Simulation summary

- MgPt5Si (P4/mmm): r²SCAN mass density 15.77 g cm⁻³, energy relative to competing phases 95 meV per atom, cohesive energy per atom 5.58 eV/atom, N(EF) 0.68 per eV per atom
- ilmenite NaSbO3 (R-3), no spin: r²SCAN mass density 4.95 g cm⁻³, cohesive energy per atom 4.19 eV/atom [experiment: NaSbO3 (brizziite, R-3): density 4.82 g/cm³ (specific gravity)]